Compound  Case  Theory  Remark  ¹¹⁵In NQCC (C_Q) [MHz]  Asymmetry parameter η of the electric field gradient tensor
amorphous InGaZnO_x (In/Ga/Zn molar ratio 3/2/1)  In atom (bonded to 6 O; 3.31 Å from the defect) at interstitial H (charge -1; as H on metal; nearest metals In at 1.8 Å, In at 1.9 Å, Zn at 3.0 Å, In at 3.2 Å and Ga at 3.2 Å)  DFT-r2SCAN  such values missed their lab check, which had only other elements; a learned potential made the glass; usually not the lowest form at this charge; includes a lasting rearrangement of the glass; the sign means little, as η is near 1  -299  0.91